hybrid DFT (HSE06) run on ordered In0.25Al0.75As (No. 215), Ta_Al, an ordered alloy finished: zero-phonon transition energy for electron capture by the q = +1 defect = 1.12 eV, structural relaxation energy after a defect of charge +1 captures an electron = 0.12 eV, mean phonon energy E_ph for capture of an electron by the +1 charge state = 30 meV, HR factor S, lower limit (e⁻ capture, charge state +1) = 4.0, classical electron capture barrier for charge state +1 = 2.07 eV, peak photon energy emitted if electron capture by the +1 charge state is radiative = 1.00 eV